Compound, Symmetry, Functional, Result
monoclinic FeNi3Pd4, C2/m, r²SCAN, shortest Ni–Pd distance 2.61 angstrom; shortest Fe–Pd distance 2.62 angstrom
monoclinic Ce2Rb3S6Y, C2/m, r2SCAN+rVV10, shortest Y–S distance 2.78 angstrom; shortest Ce–S distance 2.87 angstrom; shortest Rb–S distance 3.31 angstrom
NiAu6Zn, P4/mmm, r²SCAN, nearest-neighbour Au–Au distance 2.82 angstrom; shortest Ni–Au distance 2.83 angstrom; shortest Au–Zn distance 2.85 angstrom
monoclinic F8NaNp2, C2/m, r2SCAN+U, shortest Np–F distance 2.23 angstrom; shortest Na–F distance 2.28 angstrom
triclinic Cl2OSi, P-1, r2SCAN+rVV10, shortest Si–O distance 1.62 angstrom; shortest Si–Cl distance 2.01 angstrom
SrAlCr2O8, Cm, r2SCAN+U, shortest Cr–O distance 1.63 angstrom; shortest Al–O distance 1.87 angstrom; shortest Sr–O distance 2.61 angstrom
tetragonal CInTiZr2, P4/mmm, r²SCAN, shortest Ti–C distance 2.10 angstrom; shortest Zr–C distance 2.30 angstrom; shortest Zr–In distance 3.12 angstrom
Ti3MoRh2, P4/mmm, r²SCAN, shortest Ti–Rh distance 2.66 angstrom; shortest Ti–Mo distance 2.67 angstrom